DFT results

ferroelectric orthorhombic hafnium(IV) oxide, N(O)–Si(Hf) pair, charge 0, spin 1/2, on the O site with 3 Hf at a mean 2.10 Å, about C1 symmetry, nucleus: O with 1 Si at 1.73 Å and 2 Hf at 2.19 to 2.46 Å, 2.4 Å from the atom with the most spin / r²SCAN on HSE06 geometries (remark: this charge is never the stable one; the electron may be partly the host's own; in a test radical the isotropic part was over 25% off the all-electron value) / isotropic hyperfine parameter a for ¹⁷O: -32.8 MHz / A_dip(¹⁷O) (A∥ = A_iso + 2A_dip): -13.6 MHz
HfO₂/SiO₂ bilayer on (001)-oriented Si₀.₇₅Ge₀.₂₅ epitaxially strained to the Si lattice, added B atom (bonded to 1 O at 1.33 Å and 2 Ge at 2.07 to 2.08 Å; 0.9 Å into the Si0.75Ge0.25 from the Si0.75Ge0.25/SiO2 interface at the channel's lower face) at a Si dangling bond (backed by two Ge and one O) with B in place of the Si (charge 0; 0.9 Å into the Si0.75Ge0.25 from the Si0.75Ge0.25/SiO2 interface at the channel's lower face) in a stack / HSE06 ΔSCF (remark: atoms' shifts narrowly missed their lab check; one small model of the interface; the alloy is an ordered stand-in) / B 1s line position on the binding-energy scale (Si₀.₇₅Ge₀.₂₅ VBM at zero, calibrated to one measured line): 189.93 eV
reaction Me-amd* → CH3NC(CH2)NCH3* + H* on Al/Cu-terminated θ-CuAl2(101), Me-amd: N,N'-dimethylacetamidinate / harmonic transition-state theory on rev-vdW-DF2 (remark: this method missed its lab check on barriers) / log10 of the forward rate constant in s⁻¹ at 200 °C: 0.3 / log10 of the forward rate constant in s⁻¹ at 300 °C: 2.4 / log10 of the forward rate constant in s⁻¹ at 400 °C: 3.9 / log10 of the reverse rate constant in s⁻¹ at 300 °C, per site at unit coverages: 6.4
Sn-for-Ga substitution near the interface of a-SiO₂ capping a-InGaZnO₄ (model 2), 2.5 Å into the amorphous InGaZnO4 from interface 1, at a site bonded to 4 O, Fermi level at the VBM of amorphous InGaZnO4, against grey Sn and α-Ga / DFT (r2SCAN) (remark: one site in one model; includes a wider rearrangement of the stack; not checked against measurements) / defect formation energy in charge state +1: -0.65 eV
unpassivated MgO(100) surface, ligand transfer O* + CH3COCl → O-CO(CH3)* + Cl*, which hands Cl to a top Mg atom (originally bonded to 5 O), 1.41 nm² slab cell / RPBE//r²SCAN+rVV10 (remark: not checked against measurements) / energy barrier from the adsorbed state: 0.30 eV / transition-state energy relative to the separated reactants: 0.57 eV / reverse activation energy: 1.02 eV / effective barrier, defined as the largest rise from any state to a later state: 0.57 eV
TiB₂ (titanium diboride) [P6/mmm], Ta(Ti) defect, rich limits from the elemental reference phases or the onset of spontaneous vacancy formation, neglecting secondary compound phases / DFT (r2SCAN) (remark: not checked against measurements; may not be converged with the cell's size) / heat of solution of bulk tantalum at the Ti-rich limit: 0.82 eV / heat of solution of bulk tantalum at the B-rich limit: -2.55 eV
one added water molecule, intact or split into two hydroxyls, in amorphous Ga-Zn oxide (Ga:Zn = 5:1), at a site beside a void where it rests at charge 0 as a whole molecule, with O bonded to Ga at 1.96 Å, Fermi level at the conduction band minimum, against water vapour / hybrid DFT (HSE06) (remark: a learned potential made the glass; not checked against measurements, and a related check on crystals missed; without dispersion; one site in one model) / formation energy in charge state 0: -1.10 eV
diamond cubic Si [Fd-3m], Ga on Si's site next to interstitial Cr, charge 0, spin 5/2, about C3v symmetry, nucleus: Si with 4 Si at 2.35 to 2.42 Å and 1 Cr at 2.76 Å, 2.76 Å from the atom with the most spin, mean of 3 alike / r²SCAN on HSE06 geometries (remark: the isotropic part lacks core polarization) / isotropic ²⁹Si hyperfine parameter A_iso: 2.54 MHz / axial spin-dipolar term b of the ²⁹Si A-tensor (A∥ = a_iso + 2b): -1.55 MHz
GaN (gallium mononitride), Be(Ga)–In(Ga) pair, charge 0, spin 1/2, about C1 symmetry, nucleus: N with 4 Ga at 1.95 to 1.96 Å, 2.98 Å from the atom with the most spin / r²SCAN on HSE06 geometries / ¹⁴N nuclear quadrupole coupling constant: 0.26 MHz / N↑ − N↓ in the atom's Voronoi cell: 0.050 electrons
Ca-substituted ZnO in the layered hexagonal phase, kept flat, with Ca at 8.33% cation-site occupancy, in-plane cell vectors of the wurtzite phase's (0001) plane scaled by +2% biaxial strain, one special quasi-random Zn₄₄Ca₄O₄₈ cell / r²SCAN+rVV10 / Bader charge of Zn (average): 1.30 e / Bader charge of Ca (average): 1.51 e / Bader charge of O (average): -1.32 e
gas-phase ligand exchange between Sc(C₂H₅)Cl₂ and Zn(C₂H₅)₂ to form Sc(C₂H₅)₂Cl and Zn(C₂H₅)Cl / collision-limit rate theory on PBE0-D3(BJ)//ωB97X-D3(BJ) (remark: not checked against measurements; no saddle was found, and the real rate may be far lower) / upper limit to log₁₀ k at 100 °C (high-pressure limit, k in cm³ molecule⁻¹ s⁻¹): -18.4 / upper limit to log₁₀ k at 200 °C (high-pressure limit, k in cm³ molecule⁻¹ s⁻¹): -16.5 / upper limit to log₁₀ k at 300 °C (high-pressure limit, k in cm³ molecule⁻¹ s⁻¹): -15.3 / upper limit to log₁₀ k at 400 °C (high-pressure limit, k in cm³ molecule⁻¹ s⁻¹): -14.5
oxidation by aqueous HO₂⁻ of the Si–H bond in silicon modeled as a Si(SiH₃)₃–H cluster, multistep oxidation in 1 M etchant with 4 extra explicit solvent waters / ωB97M-V/C-PCM//B3LYP-D4 (remark: this method missed its lab check; probably too high, as this functional overestimates saddles with a long O-O bond) / free energy of the second transition state (formation of the H-O bond with cleavage of the Si-H and O-O bonds) with respect to the isolated reactants at 25 °C: 92.0 kJ/mol
SiH₄* → SiH₃* + H* step on Ni/Si-terminated NiSi(111) carrying 1.9 preadsorbed N,N'-dimethylacetamidinate (Me-amd) ligands per nm², 1.54 nm² cell, Me-amd: N,N'-dimethylacetamidinate / harmonic transition-state theory on optB88-vdW//rev-vdW-DF2 (remark: the same calculation in rev-vdW-DF2 missed its lab check on clean surfaces' barriers; the layer rearranges into a higher form than its reference, and a lower one may exist; the search may have missed a lower arrangement of the layer) / log10 of the reverse rate constant in s⁻¹ at 300 °C, per site at unit coverages: -0.2
4H-carborundum, C-site P paired with Si-site vanadium, 4H polytype, charge 0, spin 1, on the quasi-cubic site of C and the quasi-cubic site of Si, about C3v symmetry, nucleus: C with 4 Si at 1.93 to 1.94 Å and 1 V at 2.47 Å, 2.47 Å from the atom with the most spin / DD-PBE0 on HSE06 geometries / A_iso(¹³C): -2.44 MHz / dipolar ¹³C hyperfine coupling constant T (A∥ = a_iso + 2T): 0.09 MHz / N↑ − N↓ in the atom's Voronoi cell: 0.027 electrons
interstitial B at the Σ5 (210)[001] symmetric tilt grain boundary in fcc Cu, one B atom per 0.14 nm² of boundary, pulled along its normal at 0 K with the lateral lattice held, 30-site bicrystal 3.6 Å across at its narrowest with boundaries 12 Å apart, strain counted from the clean bicrystal's length / DFT (r2SCAN) / most-stretched Cu–Cu bond length at 0% strain: 2.44 Å / centre-to-nearest-nucleus radius of the biggest void at 0% elongation: 1.8 Å
the gas-phase dissociative ionization e⁻ + Co(EtCp)F → CoF⁺ + EtCp + 2 e⁻ / r²SCAN-D4//ωB97X-D3(BJ) (remark: not checked against measurements) / minimum energy thermochemically required for the reaction at 0 K: 12.33 eV